low-density amorphous InGaZnO4 (4.75 g/cm³), O atom (bonded to 1 Ga and 2 Zn at 1.82 to 1.95 Å), undefected host, quenched structure no. 7 by HSE06 on r²SCAN geometries (remark: such values missed their lab check; a learned potential made the glass) => C_Q(¹⁷O) 4.82 MHz